Computed values

With r2SCAN, we obtain for Sr2Ac3N3H4 in I4/mmm a G-modulus of 37 GPa and a modulus of elasticity of 93 GPa.
Calculations on Ti2Nb3Co4CuGe5 in Pnma with r2SCAN yield a G-modulus of 92 GPa and a modulus of elasticity of 235 GPa.